DFT (r2SCAN) predicts that KAuC2 in #123 has a modulus of elasticity in shear of 19.3 GPa, a Young's modulus E of 49.9 GPa, a Poisson's coefficient ν of 0.29, a crystallographic density Dx of 4.60 g/cm^3, a bulk modulus of elasticity of 21.5 GPa and a universal elastic anisotropy index of 55.